| formula | system | method | remark | result |
|---|---|---|---|---|
| C atom adsorbed on the Si-terminated NiSi2(111) surface | - | rev-vdW-DF2 | - | shortest C–Si bond length between adsorbate and surface 1.96 Å; shortest C–Ni bond length between adsorbate and surface 2.03 Å |
| the reaction AlCl2* → AlCl* + Cl* on Al-terminated RuAl(100) | - | r²SCAN+rVV10//rev-vdW-DF2 | this method puts whole depositions too far uphill | reaction energy with each species adsorbed separately 0.47 eV |
| isolated system of two neutral tellurium atoms | lowest-energy state found, with respect to the isolated atoms | scalar-relativistic LDA | not checked against measurements | energy relative to the separated atoms at R = 1.4 Å 59.60 eV; energy relative to the separated atoms at R = 1.5 Å 39.69 eV; energy relative to the separated atoms at R = 1.6 Å 25.77 eV; energy relative to the separated atoms at R = 1.8 Å 9.072 eV; energy relative to the separated atoms at R = 2 Å 0.991 eV; energy relative to the separated atoms at R = 2.2 Å -2.618 eV |
| the gas-phase dissociative ionization e⁻ + SnCl4(PH3) → SnCl3(PH3) + Cl⁺ + 2 e⁻ | - | B2GP-PLYP-D3(BJ)//ωB97X-D3(BJ) | not checked against measurements | thermochemical threshold E_th(0 K) 16.27 eV |